DFT results

Compound	Space group	Case	Functional	Remark	Result
Al4IrPt2	C2/m, monoclinic	-	vdW-DF-C09	-	electronic density of states near the Fermi level (within about 0.2 eV) 0.334 states/eV per atom
N2OTaY	Ima2, orthorhombic	-	DFT-PBEsol	-	ΔE (vs. Fmmm phase) -42.75 meV atom⁻¹; direction-averaged hole mass mh (harmonic mean) 1.594 m_0
Mg3TiZr2	P4/mmm, tetragonal	-	SevenNet-l3i5 (machine-learned potential)	doubtful: it relaxed to a cell whose proportions differ from the given one's by over 8%	frequency of the lowest Γ-point optical mode (negative values denote imaginary frequencies) 97.86 cm⁻¹
BCsF2H2	P-4m2, tetragonal	Pmm2 atomic arrangement with 67% mixed pairs	SevenNet-l3i5 (machine-learned potential)	-	mean atomic volume 19.5 Å³ per atom
BaSrIn4O8	Pm	at 4 GPa	DFT-r2SCAN	-	cell parameter a 6.290 Å; unit-cell parameter b 4.276 Å; cell length c 7.875 Å; crystal density 6.494 g/cm3; mean NN distance 2.209 Å; d_min(O–first shell) 2.141 Å
I4Li2Mg	Cmmm, orthorhombic	-	PET-MAD-S 1.6+D3(BJ) (machine-learned potential)	-	mean atomic volume 29.5 Å³ per atom
AsB2Bi	R3m, rhombohedral	uniaxial strain ε = -2% along [11-20]	DFT-HSE06	-	calculated smallest direct gap 0.814 eV
C2H2N6O4	P2_1/c, monoclinic	-	r2SCAN+D3(BJ)	doubtful	direction-averaged hole mass mh (harmonic mean) 6.024 m_0